Within PET-OMat-S+D3(BJ) (machine-learned potential), Hg2Cd2SeSTe2 (space group #25) (-0.5% biaxial strain in the (001) plane) is found to have an average volume per atom of 30.9 A^3/atom. Within revTPSS, RuPd2Ir3Si3 (space group #38) (remark: doubtful: it includes the strain energy of another functional's geometry) is found to have an enthalpy of formation of -0.50 eV/atom. Ga2ScBN4 (space group #8) was studied in GGA-PBEsol, where its density equals 4.952 g/cc, its average nearest-neighbor distance equals 1.768 Å, its a-axis length equals 11.26 Å, its b-axis length equals 3.089 Å, its lattice parameter c equals 5.353 Å and its conventional unit-cell parameter β equals 115.2 °. Within GGA-PBE, Ti3NiSi4 (space group #6) (+1% biaxial strain in the (001) plane) is found to have an average volume per atom of 14.3 A^3/atom. Within PBE+D3(BJ), WReSSe3 (space group P3m1) is found to have an a-axis length of 3.259 Å, a lattice parameter c of 12.47 Å, a density of 9.251 g/cc, an average nearest-neighbor distance of 2.483 Å, a minimum first-shell coordination distance d_min of Se of 2.533 Å and a distance from Se to its farthest first-shell neighbor of 2.549 Å. Within GGA-PBE, SnSi2C3 (space group #8) (-1.5% biaxial strain in the (001) plane) is found to have a distance from Sn to its farthest first-shell neighbor of 2.162 Å and a lattice strain perpendicular to the (001) planes of 0.462 %. Within GGA-PBEsol, Ag2CuAl (space group #156) (+1.6% uniaxial strain along [11-20]) (remark: doubtful) is found to have a Fermi velocity averaged over the Fermi surface of 9.123 10⁵ m/s. Within MACE-MPA-0 (machine-learned potential), RbYHf2O6 (space group #123) (remark: without LO-TO splitting) is found to have a maximum zone-center phonon frequency (no LO-TO splitting) of 817 cm-1. Within GGA-PBE, IrCu (space group #123) (on the lattice of AlCu) (remark: doubtful) is found to have a net magnetic moment μ of 0.26 μB/atom. CoPtPAs (space group #25) was studied in GGA-PBEsol, where its average volume per atom equals 14.5 A^3/atom. A sheet of TaTe2 was studied in GGA-PBE (remark: without LO-TO splitting), where its maximum zone-center phonon frequency (no LO-TO splitting) equals 217 cm-1. Within GGA-PBEsol, Mn2NiSi (space group I-4m2) (remark: doubtful) is found to have an average volume per atom of 10.8 A^3/atom. Ca4NSbBr2 (space group #119) (at 1 GPa) was studied in GGA-PBEsol, where its a-axis length equals 5.762 Å, its lattice parameter c equals 12.20 Å, its density equals 3.737 g/cc, its average nearest-neighbor distance equals 2.676 Å, its minimum first-shell coordination distance d_min of Br equals 2.882 Å and its distance from Br to its farthest first-shell neighbor equals 3.111 Å. GeSiO4 (space group Imm2) (at 5 GPa) was studied in r²SCAN, where its electron effective mass m* equals 0.60 m0. Within GGA-PBE, TaOS (space group #65) is found to have a distance from Ta to its farthest first-shell neighbor of 2.108 Å. MgCdHfGeO6 (space group R3) was studied in r²SCAN, where its average volume per atom equals 11.0 A^3/atom.